DFT results

CdI<sub>2</sub>, two-dimensional crystal, both in-plane lattice constants changed by -2% / DFT (r2SCAN) / avg. NN distance r<sub>NN</sub>: 2.994 Å / z<sub>max</sub> − z<sub>min</sub> of the atomic positions: 3.511 Å / shortest I–X distance (X in the first shell): 2.994 Å / maximum first-shell bond length around iodine: 2.994 Å
TiPtIr2Si4 (space group Pm), +3% uniaxial strain along [001], other dimensions held / DFT (PBEsol) / avg. NN distance r<sub>NN</sub>: 2.443 Å / shortest Ir–X distance (X in the first shell): 2.376 Å / maximum first-shell bond length around iridium: 3.151 Å
V<sub>3</sub>N<sub>5</sub> (space group Cmcm), in the Ta<sub>3</sub>N<sub>5</sub> lattice / DFT (PBEsol) / avg. NN distance r<sub>NN</sub>: 1.783 Å / average of the 6 shortest interatomic distances from the V site: 2.066 Å
In2AlSb3 (space group I-4m2), +1% biaxial strain in the (001) plane, other dimensions held / DFT (r2SCAN) / avg. NN distance r<sub>NN</sub>: 2.782 Å / shortest Al–X distance (X in the first shell): 2.726 Å / maximum first-shell bond length around aluminum: 2.726 Å
InSbSeTe2, sheet / DFT (PBE) / avg. NN distance r<sub>NN</sub>: 2.885 Å / z<sub>max</sub> − z<sub>min</sub> of the atomic positions: 6.936 Å / unit-cell parameter a: 4.195 Å / lattice constant b: 7.352 Å / average of the 6 shortest interatomic distances from the In site: 2.929 Å
cubic Laves phase Co<sub>2</sub>Ti, uniaxial [001] strain of +3%, laterally clamped / DFT (PBEsol) / avg. NN distance r<sub>NN</sub>: 2.457 Å / shortest Co–X distance (X in the first shell): 2.320 Å / maximum first-shell bond length around cobalt: 2.356 Å
SrCO3 (space group R-3c), on the lattice of CaCO3 / DFT (PBEsol) / avg. NN distance r<sub>NN</sub>: 1.496 Å / average of the 6 shortest interatomic distances from the Sr site: 2.357 Å
Ti<sub>3</sub>NbO<sub>8</sub> (space group P2/m), shear strain of +3% between the [010] and [001] directions / DFT (PBE) / avg. NN distance r<sub>NN</sub>: 1.972 Å / shortest O–X distance (X in the first shell): 1.937 Å / maximum first-shell bond length around oxygen: 2.047 Å
GeS (space group Fm-3m), in the GeSe lattice / DFT (PBEsol) / avg. NN distance r<sub>NN</sub>: 2.779 Å / average of the 6 shortest interatomic distances from the S site: 2.779 Å
Co<sub>6</sub>MoW (space group P-6m2), (11-20)-plane biaxial strain: +1.6%, cell clamped out of plane / DFT (PBE) / avg. NN distance r<sub>NN</sub>: 2.510 Å / shortest Co–X distance (X in the first shell): 2.481 Å / maximum first-shell bond length around cobalt: 2.658 Å
ZnSiO<sub>3</sub> (space group Ibam), uniaxial [001] strain of +2.4%, laterally clamped / DFT (PBE) / avg. NN distance r<sub>NN</sub>: 1.716 Å / shortest Si–X distance (X in the first shell): 1.644 Å / maximum first-shell bond length around silicon: 1.662 Å
ZnV2O6 (space group C2/m), +2.4% biaxial strain in the (100) plane, other dimensions held / DFT (PBE) (remark: doubtful: this method may have relaxed the cell to another structure than the given one) / avg. NN distance r<sub>NN</sub>: 1.759 Å / shortest V–X distance (X in the first shell): 1.665 Å / maximum first-shell bond length around vanadium: 2.055 Å
TiSiC<sub>2</sub> (space group P3m1), (11-20)-plane biaxial strain: +1.6%, cell clamped out of plane / DFT (PBEsol) / avg. NN distance r<sub>NN</sub>: 1.932 Å / shortest C–X distance (X in the first shell): 1.898 Å / maximum first-shell bond length around carbon: 2.132 Å
Pb<sub>4</sub>Au (space group Ccce), in the AuSn<sub>4</sub> lattice / DFT (r2SCAN) / avg. NN distance r<sub>NN</sub>: 2.856 Å / average of the 4 shortest interatomic distances from the Pb site: 2.982 Å
HfWTe<sub>4</sub>, two-dimensional crystal, in the WMoTe<sub>4</sub> lattice / DFT (PBE) / avg. NN distance r<sub>NN</sub>: 2.781 Å / z<sub>max</sub> − z<sub>min</sub> of the atomic positions: 3.872 Å / average of the 8 shortest interatomic distances from the Hf site: 3.002 Å
SnCl<sub>4</sub> (space group P2/c), (001)-plane biaxial strain: +2.4%, cell clamped out of plane / r2SCAN+D3(BJ) / avg. NN distance r<sub>NN</sub>: 2.399 Å / shortest Cl–X distance (X in the first shell): 2.324 Å / maximum first-shell bond length around chlorine: 2.602 Å